Simulation summary

Formula & Space group & Method & Bulk modulus B_0 [GPa] \\
\hline
tetragonal LiPtAuZn & I4/mmm & r²SCAN+rVV10 & 130 \\